{"compound": "a-InGaZnO4 at a low density of 5.24 g/cm³", "system": "O atom (bonded to 2 In and 1 Ga; 2.68 Å from the defect) at an O vacancy (charge 0; the missing O was bonded to 2 In and 1 Ga; nearest metals In at 2.4 Å, In at 2.5 Å, Ga at 3.1 Å, Ga at 3.4 Å and In at 3.5 Å)", "method": "HSE06 on r²SCAN geometries", "remark": "such values missed their lab check; a learned potential made the glass", "quadrupole coupling C_Q of ¹⁷O [MHz]": 4.11}